First-principles data

We ran DFT-HSE06 on Si5Te6 in C2/m, monoclinic (on the lattice of Si5Se6) and found that its calculated bandgap energy is 0.00 eV.
When Mo2Nb2CN in P3m1 is calculated with DFT-HSE06, the calculated bandgap energy is 0.00 eV.